Computed values

DFT-PBEsol run on MoWO6 [P4mm] (remark: doubtful: the cell and its end members may not have kept one structure) finished: ΔE_mix vs. P4/nmm WO3 and P4/nmm MoO3 = 3.287 meV atom⁻¹